Calculated properties

At the r²SCAN+rVV10 level, the band of the rock of CH3 bonded to Si (mixed with the antisymmetric Si-C stretch of CH3 bonded to Si; the 3rd highest in wavenumber of 3 such; 2 modes per cell) at the reacting site before the step O-SiMe3* + Al2Me6 → O-Al2Me5* + SiMe4 (earlier: SiMe3(NMe2) binds at O-H and loses NMe2 as HNMe2) on hydroxylated (0001) surface of α-Al2O3 at a bridging OH coverage of 15.3 nm⁻² (1.4 nm² supercell) (remark: such values missed their lab check in r2SCAN+rVV10) shows an intensity-weighted mean harmonic frequency of 660 cm^-1 and a harmonic frequency of the deuterated isotopologue (D replacing H) of 507 cm^-1.